Simulation summary

| Crystal | Symmetry | Case | Functional | Remark | Result |
|---|---|---|---|---|---|
| NiSi | Pnma | Co on Ni's site, rich limits set by the pure elements or spontaneous vacancies, ignoring other compounds | RPBE on r²SCAN geometries | not checked against measurements | dissolution energy of Co from bulk Co (Ni-rich) -0.17 eV; dissolution energy of Co from bulk Co (Si-rich) -1.10 eV |
| polar Pca2₁ phase of HfO2 with 12.5 cat.% Nd and compensating vacancies on 3.12% of O sites | - | zero stress, single Hf28Nd4O62 SQS, single domain, axis 1 ∥ long axis, axis 3 ∥ P (fluorite reference) | DFT (r2SCAN) | not checked against measurements; the polar phase is strongly distorted | elastic stiffness C44 75 GPa; elastic stiffness C55 61 GPa; elastic stiffness C66 84 GPa |
| glassy InGaZnO4 | - | O atom (bonded to 1 In and 3 Ga; 3.15 Å from the defect) at an O vacancy (charge 0; the missing O was bonded to 2 Ga and 1 Zn; nearest metals Ga at 1.6 Å, Zn at 1.6 Å, Ga at 1.7 Å, Zn at 3.1 Å and In at 3.3 Å) | HSE06 on r²SCAN geometries | such values missed their lab check; a learned potential made the glass | ¹⁷O QCC (C_Q) 3.02 MHz |
| Si (silicon) | Fd-3m | cleavage along the (311) plane, cleaved between atomic layers spaced 0.41 Å apart | DFT (r2SCAN) | - | unrelaxed separation energy at an opening displacement of 0.15 Å 0.101 J/m2; unrelaxed separation energy at an opening displacement of 0.3 Å 0.354 J/m2; unrelaxed separation energy at an opening displacement of 0.45 Å 0.704 J/m2; unrelaxed separation energy at an opening displacement of 0.6 Å 1.110 J/m2; unrelaxed separation energy at an opening displacement of 0.8 Å 1.690 J/m2; unrelaxed separation energy at an opening displacement of 1.05 Å 2.412 J/m2 |
| atomic Cl adsorbed on Al-terminated θ-CuAl2(001) precovered with 21.9 Cu per nm² | - | 1.46 nm² surface supercell | rev-vdW-DF2 | the surface itself rearranges; the layer rearranges into a lower form than its reference; the layer has a lower arrangement that the search missed; the layer is metastable | ΔΦ (after minus before adsorption) 0.10 eV; upper end of the adsorbate's harmonic vibrational spectrum 222 1/cm |
| polar orthorhombic (Pca21) Hf0.5Zr0.5O2 with Be on 3.12% of the cation sites and compensating vacancies on 1.56% of the O sites | - | (001) film at +2% biaxial strain, one quasi-random Zr16Hf15BeO63 cell, single domain, axis 1 the long one and 3 along the polarization as counted from fluorite | DFT (r2SCAN) | not checked against measurements | elastic stiffness C11 210 GPa; elastic stiffness C22 353 GPa; elastic stiffness C33 343 GPa; elastic stiffness C23 104 GPa; elastic stiffness C13 57 GPa; elastic stiffness C12 61 GPa |
| NiSi2 (nickel disilicide) | Fm-3m | free-standing [110] nanowire (d = 0.47 nm), 5-atom Ni2Si3 repeat unit | RPBE on rescaled r²SCAN geometries | not checked against measurements | excess energy with respect to bulk at 0 K with metallic nickel as the reference for surplus atoms 0.946 eV per atom; E_excess/A_nominal at 0 K (surplus atoms vs. metallic Ni) 1.31 J/m2 |
| interstitial hydrogen near the interface between amorphous Al2O3 and the underlying amorphous InGaZn4O7 | - | on the a-InGaZn4O7 side, 2.2 Å from interface 1, bonds: 1 O at charge +1, 2 Ga at charge -1 | TASK | one site in one model; one charge is only metastable; the same calculation in HSE06 missed its lab check | +1/0 CTL referenced to the VBM of amorphous InGaZn4O7 4.76 eV |
| polar orthorhombic HfO2 (S.G. 29, Pca21), 1.56% O site vacancies, uncompensated | - | σ = 0, Hf32O63 simulation cell, monodomain, direction 1 = longest axis, direction 3 = +P defined from the fluorite structure | DFT (LDA) | not checked against measurements | elastic stiffness C11 427 GPa; elastic stiffness C22 410 GPa; elastic stiffness C33 385 GPa; elastic stiffness C23 137 GPa; elastic stiffness C13 134 GPa; elastic stiffness C12 174 GPa |
| amorphous Ga-Zn oxide (Ga:Zn = 2:1) | - | O atom (bonded to 2 Ga and 1 Zn; 3.13 Å from the defect) at an O vacancy (charge +2; the missing O was bonded to 3 Ga; nearest metals Ga at 2.0 Å, Ga at 2.2 Å, Ga at 2.4 Å, Zn at 3.1 Å and Ga at 3.1 Å) | LAK on r²SCAN geometries | such values missed their lab check; a learned potential made the glass | ¹⁷O QCC (C_Q) 4.35 MHz |
| Si3N4 with an amorphous structure | - | one He atom, at the diffusion-path bottleneck for a single cell, surrounding ring of 4 Si and 4 N, nearest atom of the undisturbed glass 1.62 Å from the centre, closest gas–glass pair He–Si at 1.78 Å | transition-state theory on r²SCAN+rVV10 | not checked against measurements; a learned potential made the glass; uncertain by an order of magnitude or more; a real film may be far more permeable | base-10 logarithm of the gas permeability of that cell in mol/(m·s·Pa) at 25 °C in the dilute limit -54.3; base-10 logarithm of the gas permeability of that cell in mol/(m·s·Pa) at 200 °C in the dilute limit -39.2; base-10 logarithm of the gas permeability of that cell in mol/(m·s·Pa) at 400 °C in the dilute limit -31.6; base-10 logarithm of the gas permeability of that cell in mol/(m·s·Pa) at 900 °C in the dilute limit -24.0 |
| RhSi | Pnma | N migration by the interstitial mechanism, at the highest saddle for diffusion along [010], N next to 2 Si | DFT (r2SCAN) | rough, from a coarse k-mesh | Ω_rel 10.3 Å^3 |
| cluster of 6 Pt atoms on Cu(100) | - | non-reacted adsorption configuration | RPBE | the same calculation in r2SCAN+rVV10 missed its lab check; a larger cell may hold a lower, longer shape; rests on an intact structure that is metastable against reacting with the surface | energy of the heaped or upright form less the flat-lying form 0.73 eV |
| monoclinic zirconia | P21/c | complex formed by an Al-for-Zr substitution and an O vacancy, O site (3 × Zr, 2.05–2.16 Å), q = +1 | DFT (r2SCAN) | such values missed their lab check, which had only other elements | initial-state chemical shift of the zirconium 3d binding energy for one atom 3.1 Å from the centre of the defect, referenced to the perfect lattice 0.04 eV; initial-state chemical shift of the zirconium 3d binding energy for one atom 3.2 Å from the centre of the defect, referenced to the perfect lattice 0.19 eV; initial-state chemical shift of the zirconium 3d binding energy for one atom 3.3 Å from the centre of the defect, referenced to the perfect lattice 0.33 eV; initial-state chemical shift of the zirconium 3d binding energy for one atom 5.8 Å from the centre of the defect, referenced to the perfect lattice 0.39 eV |
| amorphous In-Ga-Zn oxide (In:Ga:Zn = 3:1:2) | - | Ga atom (bonded to 4 O; 3.52 Å from the defect) at an O vacancy holding two H (charge +2; as one H on metal and a hydroxyl; the missing O was bonded to 4 In; nearest metals In at 2.0 Å, In at 2.2 Å, In at 2.3 Å, In at 2.5 Å and Ga at 3.5 Å) | HSE06 on r²SCAN geometries | such values missed their lab check; a learned potential made the glass; includes a lasting rearrangement of the glass | ⁷¹Ga quadrupolar coupling constant C_Q 26.1 MHz |
| the gas-phase dissociative electron attachment e⁻ + ReI2 → ReI + I⁻ | - | - | PBE0-D3(BJ)//ωB97X-D3(BJ) | not checked against measurements; a ground state's spin is unsure | thermochemical reaction threshold ΔE(0 K) 0.51 eV |